Relaxed structures from a DFT study of Cu on Zn's site at the S core of the 30° Shockley partial in ZnS (F-43m)

They can include metastable forms and reference structures, such as a clean host or a free molecule. Learned potentials proposed many of the starting structures, and made any amorphous part.

The defect in the dipole's cell (CuS288Zn287, charge +2, net moment 1 μB), relaxed in r2SCAN:
576
Lattice="20.4859 -18.6917 0.9476 19.2474 18.6917 -1.1336 0 0 15.2456" pbc="T T T"
Zn 12.669 9.679 -0.461
Zn 25.896 9.762 -0.525
S 12.692 12.033 -0.46
S 25.895 12.082 -0.481
S 21.547 5.833 -0.362
Zn 17.085 6.555 -0.364
Zn 23.728 6.638 -0.422
S 17.087 8.898 -0.397
S 23.71 8.96 -0.44
Zn 19.288 9.697 -0.392
S 19.309 12.035 -0.374
Zn 14.911 12.796 -0.388
Zn 21.509 12.836 -0.402
Zn 21.612 3.508 -0.277
S 21.552 15.171 -0.337
Zn 17.179 15.934 -0.301
S 24.025 -0.4 -0.074
Zn 19.639 0.387 -0.092
Zn 26.154 0.443 -0.105
S 22.011 -3.502 0.095
Zn 17.597 -2.745 0.103
Zn 24.205 -2.738 0.116
S 15.423 -3.551 0.183
S 28.753 -3.443 0.221
Cu 13.089 0.383 0.182
Zn 15.464 -5.874 0.259
Zn 28.739 -5.827 0.308
S 13.275 -6.665 0.364
Zn 11.048 -2.856 0.538
Zn 30.993 -2.777 0.542
Zn 8.849 -5.857 0.562
S 35.444 -3.549 0.628
S 8.843 -3.527 0.658
Zn 4.502 -2.712 0.744
S 4.608 -0.375 0.843
S 31.182 -0.399 0.811
S 37.779 -0.415 0.755
Zn 35.609 0.381 0.804
Zn 2.426 0.411 0.906
Zn 8.877 0.434 0.901
S 35.747 2.711 0.986
Zn 4.817 3.529 1.08
Zn 31.468 3.601 1.116
S 9.271 2.717 1.166
S 31.443 5.898 1.187
Zn 7.104 6.618 1.235
S 11.025 -0.513 1.308
Zn 29.255 0.629 1.319
S 29.252 2.874 1.35
Zn 11.552 3.368 1.426
S 11.552 5.734 1.4
Zn 27.015 6.684 1.358
S 27.004 8.991 1.372
Zn 24.794 12.85 1.436
S 18.227 5.81 1.548
S 24.846 5.859 1.481
Zn 13.761 6.536 1.488
Zn 20.422 6.601 1.54
S 13.771 8.888 1.45
S 20.403 8.931 1.512
Zn 15.979 9.674 1.504
Zn 22.596 9.728 1.472
S 16.005 12.019 1.518
S 22.601 12.056 1.498
Zn 18.212 12.81 1.535
S 16.103 2.678 1.592
S 22.732 2.718 1.637
Zn 18.296 3.48 1.627
Zn 24.883 3.543 1.558
S 18.26 15.15 1.599
Zn 20.466 15.958 1.578
S 20.738 -0.401 1.836
S 27.324 -0.383 1.831
Zn 16.407 0.366 1.813
Zn 22.904 0.396 1.818
S 14.28 -0.52 1.883
S 23.084 -15.947 2.023
S 18.703 -3.514 2.02
S 25.359 -3.485 2.042
Zn 20.888 -2.732 1.993
Zn 18.707 -15.175 2.06
S 18.762 -12.844 2.133
S 25.37 -12.826 2.109
Zn 20.968 -12.053 2.1
S 20.987 -9.717 2.126
Zn 23.192 -8.942 2.125
S 23.187 -6.599 2.095
Zn 18.759 -5.846 2.102
Zn 25.392 -5.839 2.129
Zn 14.366 -2.832 2.118
Zn 27.568 -2.75 2.089
Zn 14.41 -12.049 2.217
S 27.619 -9.724 2.187
Zn 16.591 -8.956 2.178
S 16.567 -6.631 2.168
S 29.851 -6.611 2.231
S 14.391 -9.737 2.259
Zn 29.836 -8.978 2.28
Zn 12.18 -6.003 2.303
S 12.219 -3.7 2.311
Zn 9.961 -8.956 2.4
Zn 32.076 -5.885 2.389
S 9.95 -6.641 2.45
S 32.114 -3.523 2.45
Zn 34.354 -2.773 2.537
S 5.559 -3.515 2.643
Zn 7.745 -2.738 2.577
S 7.757 -0.401 2.735
S 34.487 -0.425 2.699
Zn 32.356 0.427 2.74
Zn 38.879 0.392 2.67
S 1.324 -0.393 2.804
Zn 5.611 0.438 2.792
Zn 34.697 3.521 2.903
S 32.481 2.737 3.006
S 5.913 2.755 2.996
Zn 8.16 3.489 3.077
S 8.211 5.827 3.148
Zn 30.345 6.671 3.109
S 10.455 8.908 3.247
Zn 28.116 3.639 3.269
S 28.137 5.927 3.253
Zn 10.445 6.545 3.292
Zn 12.668 9.674 3.348
Zn 25.897 9.76 3.289
S 25.898 12.079 3.327
S 11.058 -0.586 3.437
S 12.77 2.636 3.38
S 14.903 5.791 3.407
S 21.547 5.833 3.448
Zn 17.107 6.577 3.449
Zn 23.727 6.636 3.39
S 17.094 8.914 3.414
S 23.71 8.958 3.371
Zn 19.295 9.703 3.42
S 12.691 12.029 3.35
S 19.308 12.038 3.438
Zn 14.909 12.794 3.423
Zn 21.506 12.836 3.412
S 19.433 2.711 3.549
S 26.004 2.748 3.469
Zn 14.975 3.458 3.482
Zn 21.611 3.508 3.533
S 21.54 15.169 3.476
Zn 17.177 15.934 3.512
S 24.024 -0.4 3.742
Zn 19.631 0.389 3.731
Zn 26.155 0.442 3.709
S 17.462 -0.41 3.759
Zn 13.207 0.363 3.752
Zn 21.989 -15.164 3.932
S 22.011 -3.5 3.913
Zn 17.607 -2.738 3.927
Zn 24.205 -2.737 3.931
S 19.779 -15.965 3.96
S 22.059 -12.829 4.003
Zn 17.681 -12.058 4.048
Zn 24.27 -12.049 4.015
S 24.301 -9.706 4.034
Zn 19.884 -8.946 4.035
S 19.866 -6.612 4.014
S 26.525 -6.587 4.046
Zn 22.064 -5.839 3.996
S 15.439 -3.553 4.037
S 28.752 -3.443 4.033
S 15.477 -12.85 4.116
S 17.683 -9.729 4.083
Zn 26.513 -8.944 4.085
Zn 15.468 -5.877 4.088
Zn 28.738 -5.828 4.12
Zn 13.296 -8.994 4.188
S 13.286 -6.685 4.212
Zn 11.074 -2.911 4.158
S 11.077 -9.714 4.292
Zn 8.851 -5.854 4.373
S 35.442 -3.55 4.44
S 8.857 -3.526 4.439
Zn 30.993 -2.777 4.354
Zn 4.488 -2.716 4.566
S 31.182 -0.399 4.625
S 37.777 -0.415 4.57
Zn 8.908 0.394 4.607
Zn 35.607 0.382 4.617
S 4.554 -0.381 4.681
Zn 2.389 0.416 4.732
S 35.745 2.712 4.8
Zn 4.81 3.533 4.904
Zn 31.468 3.602 4.93
S 9.335 2.66 4.962
S 31.444 5.898 5.001
Zn 29.256 0.629 5.132
Zn 7.107 6.611 5.051
S 29.252 2.874 5.163
S 11.56 5.74 5.211
Zn 27.017 6.689 5.17
S 27.011 8.996 5.183
Zn 24.802 12.86 5.246
Zn 11.604 3.371 5.26
S 24.849 5.861 5.292
Zn 13.767 6.545 5.303
S 13.773 8.896 5.262
S 20.409 8.937 5.323
Zn 15.982 9.679 5.317
Zn 22.601 9.733 5.283
S 16.005 12.024 5.33
S 22.608 12.061 5.308
Zn 18.213 12.812 5.348
S 16.117 2.703 5.414
S 22.731 2.72 5.449
Zn 18.309 3.488 5.444
Zn 24.883 3.545 5.37
S 18.237 5.819 5.361
Zn 20.43 6.607 5.353
S 18.259 15.152 5.412
Zn 20.465 15.957 5.395
S 27.324 -0.382 5.644
Zn 16.335 0.38 5.642
Zn 22.9 0.398 5.632
S 14.166 -0.418 5.706
S 20.734 -0.399 5.654
S 23.076 -15.944 5.835
S 18.701 -3.508 5.847
Zn 20.886 -2.73 5.812
Zn 18.704 -15.173 5.874
S 18.761 -12.842 5.948
S 25.369 -12.822 5.921
Zn 20.967 -12.052 5.914
S 20.986 -9.716 5.94
Zn 23.191 -8.94 5.938
S 23.187 -6.597 5.909
Zn 18.757 -5.84 5.921
Zn 25.391 -5.838 5.941
S 25.358 -3.484 5.855
Zn 27.568 -2.75 5.902
Zn 14.295 -2.748 5.907
Zn 14.411 -12.05 6.037
S 27.621 -9.729 5.996
Zn 16.591 -8.949 5.999
S 16.566 -6.624 5.999
S 29.852 -6.613 6.04
S 14.395 -9.738 6.089
Zn 29.838 -8.981 6.087
Zn 12.165 -5.884 6.104
S 12.14 -3.574 6.079
Zn 9.967 -8.937 6.209
Zn 32.077 -5.886 6.199
S 9.957 -6.623 6.258
S 32.115 -3.523 6.261
Zn 34.355 -2.774 6.349
S 5.582 -3.508 6.444
Zn 7.78 -2.706 6.38
S 7.827 -0.387 6.494
S 34.488 -0.425 6.513
Zn 38.873 0.392 6.489
S 1.314 -0.395 6.634
Zn 5.68 0.418 6.575
Zn 32.358 0.429 6.553
Zn 34.697 3.525 6.719
S 5.932 2.747 6.794
S 32.483 2.739 6.82
Zn 8.193 3.447 6.876
S 8.222 5.805 6.948
Zn 30.346 6.682 6.92
Zn 28.115 3.643 7.08
S 28.139 5.931 7.064
Zn 10.446 6.55 7.099
S 10.456 8.914 7.057
Zn 25.898 9.762 7.099
S 25.897 12.078 7.137
S 12.773 2.669 7.212
S 14.909 5.805 7.22
Zn 23.73 6.638 7.202
S 17.099 8.922 7.225
S 23.712 8.959 7.183
Zn 12.669 9.679 7.16
Zn 19.3 9.709 7.231
S 12.693 12.034 7.162
S 19.315 12.044 7.249
Zn 14.911 12.798 7.236
Zn 21.515 12.841 7.221
S 26.004 2.749 7.281
Zn 14.968 3.467 7.301
Zn 21.613 3.508 7.347
S 21.55 5.834 7.261
Zn 17.112 6.585 7.26
S 21.557 15.174 7.285
Zn 17.181 15.935 7.327
S 10.941 -0.534 7.4
S 19.436 2.715 7.365
Zn 19.608 0.39 7.542
Zn 26.152 0.444 7.521
S 17.433 -0.398 7.567
S 24.021 -0.398 7.555
Zn 12.995 0.351 7.629
Zn 21.987 -15.164 7.746
S 22.009 -3.499 7.73
Zn 17.568 -2.726 7.737
Zn 24.203 -2.736 7.744
S 19.778 -15.966 7.772
S 22.061 -12.829 7.815
Zn 24.271 -12.047 7.828
S 24.304 -9.705 7.845
Zn 19.884 -8.943 7.85
S 19.865 -6.609 7.83
Zn 22.063 -5.838 7.811
S 15.386 -3.503 7.833
S 28.754 -3.444 7.843
S 15.477 -12.845 7.935
Zn 17.681 -12.052 7.864
S 17.683 -9.723 7.903
Zn 26.516 -8.944 7.893
S 26.528 -6.587 7.855
Zn 15.445 -5.83 7.896
Zn 28.741 -5.829 7.929
Zn 13.286 -8.948 7.994
S 13.262 -6.634 8.01
Zn 11.027 -2.714 8.014
S 11.077 -9.702 8.102
Zn 8.85 -5.842 8.18
Zn 30.994 -2.777 8.165
S 8.845 -3.533 8.252
S 35.445 -3.547 8.253
Zn 4.511 -2.712 8.367
S 31.181 -0.398 8.435
S 37.78 -0.415 8.391
Zn 35.61 0.38 8.432
S 4.596 -0.377 8.478
Zn 9.125 0.346 8.457
Zn 2.424 0.412 8.54
S 35.749 2.71 8.612
Zn 4.824 3.527 8.699
Zn 31.469 3.611 8.741
S 9.327 2.686 8.793
S 31.444 5.908 8.812
Zn 7.114 6.609 8.843
Zn 29.257 0.634 8.942
S 29.254 2.879 8.974
S 11.561 5.77 9.025
Zn 27.017 6.691 8.982
S 27.01 8.998 8.995
Zn 11.572 3.403 9.059
S 24.849 5.861 9.105
Zn 13.77 6.557 9.113
S 13.777 8.908 9.074
S 20.412 8.94 9.135
Zn 15.986 9.686 9.128
Zn 22.604 9.737 9.094
S 16.011 12.03 9.142
S 22.613 12.065 9.119
Zn 24.807 12.867 9.053
S 16.117 2.712 9.229
Zn 24.882 3.545 9.182
S 18.239 5.824 9.173
Zn 20.432 6.61 9.165
Zn 18.22 12.817 9.159
S 18.272 15.156 9.224
Zn 20.482 15.96 9.204
S 22.729 2.72 9.263
Zn 18.307 3.493 9.258
Zn 22.888 0.396 9.442
S 20.719 -0.397 9.465
S 27.327 -0.381 9.453
Zn 16.311 0.387 9.457
S 23.087 -15.945 9.642
Zn 20.87 -2.728 9.62
S 14.146 -0.391 9.555
Zn 18.708 -15.177 9.687
S 25.375 -12.825 9.728
Zn 20.971 -12.055 9.727
S 20.992 -9.719 9.749
Zn 23.196 -8.942 9.749
S 23.192 -6.6 9.718
Zn 18.746 -5.832 9.731
S 18.679 -3.5 9.653
S 25.362 -3.485 9.664
Zn 14.257 -2.713 9.733
Zn 27.571 -2.749 9.712
S 18.766 -12.846 9.758
Zn 14.407 -12.023 9.848
S 27.623 -9.729 9.802
Zn 16.582 -8.925 9.809
S 16.547 -6.596 9.807
Zn 25.395 -5.838 9.751
S 14.384 -9.707 9.898
Zn 29.839 -8.979 9.898
S 29.853 -6.611 9.852
Zn 12.148 -5.849 9.915
S 12.106 -3.546 9.902
Zn 9.966 -8.932 10.02
Zn 32.078 -5.884 10.012
S 9.95 -6.621 10.069
S 32.115 -3.522 10.073
Zn 34.355 -2.773 10.161
Zn 7.793 -2.697 10.177
S 5.591 -3.501 10.258
S 7.879 -0.373 10.299
S 34.486 -0.425 10.325
Zn 38.896 0.389 10.302
S 1.345 -0.392 10.447
Zn 5.724 0.421 10.372
Zn 32.356 0.43 10.363
Zn 34.697 3.525 10.525
S 32.483 2.74 10.628
S 5.929 2.752 10.602
Zn 8.174 3.486 10.663
Zn 30.348 6.691 10.732
S 8.216 5.834 10.759
Zn 28.117 3.647 10.891
S 28.141 5.936 10.876
Zn 10.444 6.562 10.912
S 10.457 8.923 10.872
Zn 25.896 9.761 10.91
S 12.759 2.696 11.017
S 14.908 5.812 11.032
Zn 23.727 6.637 11.014
S 17.101 8.924 11.037
S 23.71 8.959 10.996
Zn 12.671 9.681 10.974
Zn 19.302 9.711 11.041
S 12.694 12.036 10.975
S 25.892 12.077 10.951
Zn 14.913 12.798 11.048
Zn 21.519 12.844 11.032
S 26.006 2.751 11.092
Zn 14.961 3.475 11.107
S 21.547 5.833 11.074
Zn 17.112 6.587 11.071
S 19.319 12.047 11.061
S 21.57 15.178 11.1
Zn 17.183 15.935 11.135
S 19.43 2.713 11.18
Zn 21.608 3.507 11.16
Zn 26.154 0.445 11.329
S 17.414 -0.395 11.388
S 24.025 -0.4 11.358
Zn 19.594 0.388 11.356
S 22.011 -3.502 11.53
Zn 17.555 -2.722 11.549
Zn 13.021 0.401 11.463
S 19.788 -15.967 11.583
Zn 21.999 -15.169 11.555
S 22.066 -12.833 11.626
Zn 24.278 -12.053 11.636
S 19.869 -6.613 11.629
Zn 22.066 -5.84 11.616
Zn 24.205 -2.737 11.55
S 10.991 -0.519 11.594
S 15.479 -12.845 11.734
Zn 17.683 -12.055 11.668
S 17.687 -9.727 11.697
S 24.306 -9.709 11.656
Zn 19.887 -8.946 11.655
Zn 26.518 -8.946 11.7
S 26.528 -6.589 11.666
Zn 15.432 -5.807 11.713
Zn 28.741 -5.828 11.741
S 15.358 -3.473 11.663
S 28.754 -3.443 11.655
Zn 13.279 -8.915 11.81
S 13.242 -6.593 11.837
Zn 11.019 -2.745 11.842
S 11.078 -9.692 11.915
Zn 8.844 -5.851 11.987
Zn 30.994 -2.776 11.976
S 8.839 -3.54 12.066
S 35.447 -3.547 12.063
Zn 4.525 -2.708 12.179
S 31.181 -0.398 12.245
S 37.781 -0.415 12.195
Zn 9.056 0.415 12.243
Zn 35.611 0.382 12.239
S 4.652 -0.371 12.299
Zn 2.463 0.407 12.355
S 35.749 2.712 12.419
Zn 4.827 3.523 12.511
S 9.285 2.725 12.597
Zn 31.468 3.606 12.55
S 31.444 5.903 12.62
Zn 7.109 6.62 12.657
Zn 29.255 0.631 12.752
S 29.253 2.877 12.784
S 11.552 5.761 12.841
Zn 27.019 6.695 12.793
S 27.013 9.003 12.807
Zn 11.538 3.394 12.855
S 24.851 5.863 12.916
Zn 13.763 6.545 12.926
S 13.774 8.897 12.888
S 20.408 8.937 12.947
Zn 15.983 9.679 12.94
Zn 22.601 9.737 12.906
S 22.613 12.066 12.933
Zn 24.807 12.868 12.866
S 16.099 2.698 13.039
Zn 24.884 3.547 12.992
S 18.23 5.815 12.985
Zn 20.424 6.606 12.977
S 16.009 12.024 12.954
Zn 18.217 12.813 12.969
S 18.267 15.152 13.034
Zn 20.475 15.958 13.01
S 22.733 2.72 13.072
Zn 18.294 3.484 13.072
Zn 22.902 0.397 13.247
S 20.738 -0.402 13.26
S 27.325 -0.382 13.263
Zn 16.295 0.373 13.287
S 18.696 -3.513 13.443
Zn 20.882 -2.733 13.423
S 23.093 -15.949 13.456
Zn 18.71 -15.176 13.494
S 25.376 -12.829 13.543
Zn 20.971 -12.055 13.534
S 23.19 -6.6 13.528
Zn 18.757 -5.843 13.531
S 25.36 -3.486 13.474
Zn 27.569 -2.75 13.523
S 14.103 -0.348 13.49
S 18.765 -12.845 13.566
Zn 14.41 -12.04 13.648
S 20.99 -9.719 13.559
S 27.621 -9.721 13.617
Zn 16.591 -8.947 13.606
Zn 23.195 -8.943 13.558
S 16.563 -6.622 13.589
Zn 25.394 -5.84 13.561
Zn 14.271 -2.68 13.588
S 14.392 -9.727 13.685
Zn 29.838 -8.975 13.712
S 29.852 -6.608 13.665
Zn 9.97 -8.925 13.834
Zn 32.078 -5.883 13.823
Zn 12.144 -5.813 13.761
S 12.089 -3.478 13.8
S 9.953 -6.608 13.886
S 32.115 -3.521 13.884
Zn 34.356 -2.773 13.971
Zn 7.807 -2.72 13.991
S 5.601 -3.494 14.079
S 34.487 -0.424 14.133
Zn 38.889 0.391 14.105
S 1.336 -0.395 14.24
S 7.969 -0.381 14.166
Zn 5.764 0.411 14.214
Zn 32.356 0.428 14.173
Zn 34.698 3.522 14.335
S 5.93 2.745 14.423
S 32.482 2.738 14.438
Zn 8.158 3.51 14.483
Zn 30.345 6.676 14.541
S 8.21 5.846 14.577
Zn 28.116 3.641 14.702
S 28.138 5.929 14.687
Zn 10.442 6.56 14.726
S 10.455 8.92 14.686
S 12.675 2.557 14.809
S 14.878 5.75 14.843
S 26.005 2.748 14.903
Zn 14.897 3.397 14.911
S 19.436 2.71 14.985
S 17.477 -0.418 15.166
S 19.786 -15.966 15.394
Zn 21.996 -15.167 15.364
S 22.063 -12.831 15.437
Zn 24.274 -12.05 15.446
S 19.867 -6.613 15.441
Zn 22.065 -5.84 15.427
S 15.477 -12.848 15.544
Zn 17.682 -12.058 15.478
S 17.685 -9.73 15.508
S 24.303 -9.708 15.468
Zn 19.886 -8.947 15.465
Zn 26.515 -8.944 15.516
S 26.526 -6.587 15.479
Zn 13.29 -8.978 15.601
S 11.076 -9.708 15.723
